formula; functional; distance to the nearest H atom (at the easiest hop's saddle) [Å]; height above the clean surface's outermost atom (at the easiest hop's saddle) [Å]; Bader charge (at the easiest hop's saddle) [e]; magnitude of its Hirshfeld spin moment (at the easiest hop's saddle) [μB]
lone Zn adatom on the Ru(0001)-(1×1)-H surface with H at the fcc sites; r²SCAN+rVV10; 2.09; 1.49; 0.33; 0.37